r²SCAN gives B₂Mn₂Pt (space group Cmmm, No. 65) a bulk modulus B of 184 GPa. r2SCAN+rVV10 gives neutral V_Zn in K₄Se₃Zn (space group P2₁/m, No. 11) a change in net magnetic moment per vacancy of 0.00 Bohr magnetons. r²SCAN gives CoSi₂TcTh (space group Cccm, No. 66) (remark: the magnetic order is undecided) a magnetic moment of 0.00 Bohr magnetons per atom. r2SCAN+D4 gives SbO(AsO4) (space group P212121) an enthalpy of formation of -1.43 eV per atom.